BaMgIr (P4/nmm) (compare: mixture) was studied in DFT (LDA), where its DFT-LDA atomic volume equals 23.31 A^3/atom and its LDA formation energy equals -0.230 eV per atom.